Computed values

[r2SCAN+rVV10] hydroxylated (0001) surface of α-Al2O3 at a bridging OH coverage of 15.3 nm⁻², band of the bend of OH bonded to two Al (the 2nd highest in wavenumber of 3 such; 2 modes per cell) at the reacting site after the step O-H* + MoF6 → O-MoF5* + HF, simulation cell of 1.4 nm² (remark: such values missed their lab check in r2SCAN+rVV10; the product may have lower forms): intensity-weighted mean harmonic frequency = 859 cm^-1
[DFT-PBEsol] a-SiO2 with 4.1 surface OH sites per nm², band of the rock of CH3 bonded to O (4 modes per cell) at the reacting site after the step O-H* + Si(nPr)(OMe)3 → O-Si(nPr)(OMe)2* + MeOH, simulation cell of 1.5 nm² (remark: such values missed their lab check in r2SCAN+rVV10; one small patch, and a learned potential made the glass; the product may have lower forms): intensity-weighted mean harmonic frequency = 1151 cm^-1
[DFT-r2SCAN] 4H-SiC (space group P63mc), Si on C's site next to interstitial H, 4H polytype, charge +1, Cs symmetry, local vibrational mode: the 2nd highest of 3: wave number within the harmonic approximation = 1045 cm^-1
[DFT-PBEsol] hydroxylated m-HfO2(-111) (2.3 terminal OH and 2.3 μ-OH per nm²), band of the O-H stretch of OH bonded to Hf and Zn (one mode per cell) at the reacting site after the step O-H* + ZnEt2 → O-ZnEt* + C2H6, simulation cell of 1.3 nm² (remark: such values missed their lab check in r2SCAN+rVV10; the product may have lower forms): wave number (harmonic) = 3644 cm^-1
[HSE06 at r2SCAN's lattice] Si, C on a lattice site adjacent to interstitial O, charge 0, Cs symmetry, local vibrational mode: the 2nd highest of 5: ω_harm (64-site cell, 1 k-point) = 695 cm^-1
[HSE06 at r2SCAN's lattice] beta-Ga2O3, C atom occupying an O lattice site adjacent to interstitial H, charge +3, at a 3-fold site of O, C1 but nearly Cs symmetry, local vibrational mode: the highest of 5, mainly a stretch of C-H: wave number within the harmonic approximation = 3071 cm^-1
[rev-vdW-DF2] NH2/NH-terminated β-Si3N4(0001) (6.0 NH2 nm⁻², 6.0 NH nm⁻²), band of the Si-C stretch of CH2 bonded to C and Si (mixed with the skeletal bend at Si bonded to C, two Cl and N; 2 modes per cell) at the reacting site after the step N-H* + Si(nPr)Cl3 → N-Si(nPr)Cl2* + HCl, simulation cell of 1.5 nm² (remark: such values missed their lab check in r2SCAN+rVV10; the product may have lower forms): intensity-weighted mean harmonic frequency = 730 cm^-1
[rev-vdW-DF2] diamond(111), with one H on each top C atom, band of the umbrella of CH3 bonded to Si (mixed with the bend of CH bonded to three C; 2 modes per cell) at the reacting site after the step C-H* + SiMe3(NMe2) → C-SiMe3* + HNMe2, 0.9 nm² cell (remark: the product may have lower forms): intensity-weighted mean harmonic frequency = 1242 cm^-1
[r2SCAN+rVV10] Ge(100)-(2×1) with coadsorbed OH and H (one pair per dimer, all OH along one edge of the dimer row), band of the torsion of OH bonded to Ge (the lower in wavenumber of 2 such; one mode per cell) at the reacting site after the step O-H* + Hf(NEtMe)4 → O-Hf(NEtMe)3* + HNEtMe, simulation cell of 1.3 nm² (remark: the product may have lower forms): wave number (harmonic) = 300 cm^-1, harmonic freq. (deuterated, H → D) = 213 cm^-1
[DFT-PBEsol] GaAs(100)-(2×2), ending in As dimers with one H each, band of the bend of AsH bonded to As and two Ga (the lower in wavenumber of 2 such; 4 modes per cell), simulation cell of 1.3 nm²: intensity-weighted mean harmonic frequency = 521 cm^-1
[PBEsol at r2SCAN's lattice] cubic BN, interstitial H, charge +1, Cs symmetry, local vibrational mode: the 2nd highest of 2, a bend or wag of H across its bond to N: wave number within the harmonic approximation = 1601 cm^-1
[ωB97X-D3(BJ)] gaseous CH2F⁻, singlet, anion of: fluoromethyl radical: vibrational wavenumber in the harmonic approximation (mode 1 out of 6, lowest first) = 745 cm^-1, vibrational wavenumber in the harmonic approximation (mode 2 out of 6, lowest first) = 1126 cm^-1, vibrational wavenumber in the harmonic approximation (mode 3 out of 6, lowest first) = 1200 cm^-1, vibrational wavenumber in the harmonic approximation (mode 4 out of 6, lowest first) = 1420 cm^-1, vibrational wavenumber in the harmonic approximation (mode 5 out of 6, lowest first) = 2825 cm^-1, vibrational wavenumber in the harmonic approximation (mode 6 out of 6, lowest first) = 2878 cm^-1
[HSE06 at r2SCAN's lattice] wurtzite GaN (space group P63mc), Ge on Ga's site next to interstitial N, charge 0, Cs symmetry, local vibrational mode: the highest of 5, mainly a stretch of N-N: wave number within the harmonic approximation = 1165 cm^-1
[r2SCAN+rVV10] bare Ru(0001), band of the C-H stretch of CH3 bonded to N (the 5th highest in wavenumber of 5 such; one mode per cell) at the reacting site after the step Hf(NMe2)4 → Hf(NMe2)3* + NMe2*, 1.0 nm² cell (remark: such values missed their lab check in r2SCAN+rVV10; the product may have lower forms): wave number (harmonic) = 2784 cm^-1, anharmonic wavenumber ν̃_anh (Morse approximation) = 2648 cm^-1, harmonic freq. (deuterated, H → D) = 2024 cm^-1
[RPBE at r2SCAN's lattice] zinc-blende InP (space group F-43m), C on P's site next to S on P's site, charge 0, Cs symmetry, local vibrational mode: the highest of 3, mainly a stretch of In-C: ω_harm (64-site cell, 1 k-point) = 542 cm^-1
[DFT-r2SCAN] zircon-type HfSiO4, B atom occupying a Si lattice site, charge -1, D2d symmetry, local vibrational mode: the 3rd highest of 3, mostly of atoms other than the defect's B, in a phonon gap (remark: its lab check passed, but had no case like this): wave number within the harmonic approximation = 752 cm^-1
[PBEsol at r2SCAN's lattice] m-ZrO2, Ca atom occupying a Zr lattice site adjacent to interstitial H, charge -1, C1 symmetry, local vibrational mode: the highest of 2, mainly a stretch of O-H (remark: rough, as the stretch pulls hard on its neighbours): wave number within the harmonic approximation = 2872 cm^-1
[HSE06 at r2SCAN's lattice] sinoite (Si2N2O), N-on-O antisite defect adjacent to an O-on-N antisite defect, charge 0, C1 symmetry, local vibrational mode: the 2nd highest of 2, in a phonon gap (remark: its lab check passed, but had no case like this; may lie within the host's longitudinal optical band): wave number within the harmonic approximation = 808 cm^-1
[DFT-PBEsol] hydroxylated bixbyite In2O3(111), with 3.4 bridging OH per nm², band of the bend of OH bonded to three In (the lower in wavenumber of 2 such; 3 modes per cell), 1.8 nm² cell (remark: such values missed their lab check in r2SCAN+rVV10): intensity-weighted mean harmonic frequency = 563 cm^-1
[ωB97X-D3(BJ)] gaseous TiCl2Br⁻, triplet, anion of: bromodichlorotitanium: vibrational wavenumber in the harmonic approximation (mode 1 out of 6, lowest first) = 66 cm^-1, vibrational wavenumber in the harmonic approximation (mode 2 out of 6, lowest first) = 80 cm^-1, vibrational wavenumber in the harmonic approximation (mode 3 out of 6, lowest first) = 94 cm^-1, vibrational wavenumber in the harmonic approximation (mode 4 out of 6, lowest first) = 234 cm^-1, vibrational wavenumber in the harmonic approximation (mode 5 out of 6, lowest first) = 332 cm^-1, vibrational wavenumber in the harmonic approximation (mode 6 out of 6, lowest first) = 392 cm^-1
[RPBE at r2SCAN's lattice] InGaZnO4 (space group No. 10), interstitial H adjacent to a native O interstitial, Ga and Zn ordered in rows, charge -1, C1 but nearly Cs symmetry, local vibrational mode: the 2nd highest of 4 found about its light atoms, a bend or wag of H across its bond to O (remark: the defect has a further local mode, which wasn't calculated): wave number within the harmonic approximation = 811 cm^-1
[r2SCAN+rVV10] H-covered In0.5Ga0.5P(001)-2×2, band of the rock of PH2 bonded to P (one mode per cell) at the reacting site after the step PH3(g) + H* → PH2* + H2(g) (at a surface P atom; with one H on each dimer), simulation cell of 1.3 nm² (remark: the product may have lower forms): wave number (harmonic) = 747 cm^-1, harmonic freq. (deuterated, H → D) = 544 cm^-1
[DFT-r2SCAN] A-La2O3, interstitial H adjacent to interstitial H, charge +2, at a 4-fold site of O, C1 but nearly Cs symmetry, local vibrational mode: the 5th highest of 6, shared by the defect's H and H: wave number within the harmonic approximation = 991 cm^-1, harmonic LVM frequency ω after D substitution of both H atoms in the defect = 714 cm^-1
[DFT-r2SCAN] wurtzite AlN (space group P63mc), interstitial O, charge 0, Cs symmetry, local vibrational mode: the only one: wave number within the harmonic approximation = 1053 cm^-1, harmonic LVM frequency with the defect's ¹⁶O replaced by ¹⁸O = 1018 cm^-1, ν̃_harm (¹⁴N → ¹⁵N at an N 1.47 Å from the defect O) = 1042 cm^-1